Computed values

At the SevenNet-l3i5 (machine-learned potential) level, the (100) surface of NbWGe4 in C2/m (12.5 Å film) shows a γ_surf of 0.58 J/m2.

At the PBEsol level, the (010) surface plane of AgTl₂CrCl₆ in C2/m (13.8 Å film) shows a γ_surf of 0.19 J/m2.

At the HSE06 level, the (112̄0) surface plane of Mg₂Cd₃S₄Te in R3m (6.3 Å film) shows a γ_surf of 0.41 J/m2.

At the HSE12s level, the (010) surface of imiterite (Ag2HgS2) in P21/c (15.7 Å film) (remark: doubtful: it includes the strain energy of another functional's geometry) shows a γ_surf of 0.40 J/m2.

According to optPBE-vdW, the (010) surface plane of TiAg₂Cu₃Al₄ in Cm (6.2 Å film) (remark: doubtful: it includes the strain energy of another functional's geometry) has a γ_surf of 1.07 J/m2.

At the r2SCAN level, the (10-11) surface of SrO in P63/mmc (9.0 Å film) shows a γ_surf of 1.05 J/m2.

At the r2SCAN level, the (112̄0) surface plane of HgZn₄S₂Te₃ in R3m (4.1 Å film) shows a γ_surf of 0.15 J/m2.

According to r²SCAN+SOC, the (100) surface plane of SrMgAg₅ in I4̄m2 (7.2 Å film) (remark: doubtful: it includes the strain energy of another functional's geometry) has a γ_surf of 0.93 J/m2.

According to PBEsol, the (100) surface of Y2Pt2Sn in P4/mbm (7.6 Å film) has a γ_surf of 1.53 J/m2.

At the r2SCAN level, the (110) surface of Y2IrIn in P4/mmm (9.7 Å film) shows a γ_surf of 1.07 J/m2.

At the MEAM (force field) level, the (111) surface plane of Pd (13.4 Å film) shows a γ_surf of 1.43 J/m2. Experiment gives Pd (fcc, Fm-3m) a mean surface energy of 2.1 J/m².

According to PBEsol, the (010) surface plane of AgCuO₂ in P2₁/c (9.8 Å film) has a γ_surf of 1.14 J/m2.

According to r2SCAN, the (110) surface plane of Mn₂FeGe in F4̄3m (4.0 Å film) (remark: doubtful) has a γ_surf of 1.11 J/m2.

At the PET-MAD-S 1.6 (machine-learned potential) level, the (010) surface plane of AuAlS₂ in P2/c (7.1 Å film) shows a γ_surf of 0.17 J/m2.

At the r²SCAN+SOC level, the (112̄0) surface plane of TaMo₅ in P3̄m1 (4.5 Å film) (remark: doubtful: it includes the strain energy of another functional's geometry) shows a γ_surf of 2.97 J/m2.

According to PET-OMat-S (machine-learned potential), the (010) surface plane of La₆PtSe₅ in C2/m (19.1 Å film) has a γ_surf of 0.72 J/m2.

At the HSE06 level, the (110) surface plane of Pb₂Ti₃O₈ in C2/m (5.3 Å film) shows a γ_surf of 0.65 J/m2.

According to mBEEF, the (100) surface plane of LaTi₂Ga₄ in I4/mmm (13.7 Å film) (remark: doubtful: it includes the strain energy of another functional's geometry) has a γ_surf of 1.41 J/m2.

At the r²SCAN+D3(BJ)-ATM level, the (101̄1) surface plane of Ce₂N₂Se in P3̄m1 (9.1 Å film) (remark: doubtful: it includes the strain energy of another functional's geometry) shows a γ_surf of 1.48 J/m2.

According to r2SCAN, the (010) surface plane of YIrSi in Pnma (8.4 Å film) has a γ_surf of 1.77 J/m2.

At the LDA level, the (100) surface plane of YVGe in P4/nmm (9.6 Å film) (remark: doubtful: it includes the strain energy of another functional's geometry) shows a γ_surf of 1.97 J/m2.

At the MACE-MPA-0 (machine-learned potential) level, the (110) surface plane of Ti₄TaRu₅ in P4/mmm (6.5 Å film) shows a γ_surf of 2.30 J/m2.

At the HSE06 level, the (11-20) surface of Zn5SSe3Te in R3m (4.0 Å film) shows a γ_surf of 0.23 J/m2.

At the HSE06 level, the (010) surface plane of CaAg₂GeF₈ in Cmmm (3.8 Å film) shows a γ_surf of 0.06 J/m2.